Calculated properties

crystal  symmetry  theory  result
Nb5N7  Immm  r2SCAN, from the optical spectrum  plasma energy of the free electrons 4.12 eV
Li3Sc3Ge2As  P-62m  DFT (r2SCAN)  volume 17 Å³ per atom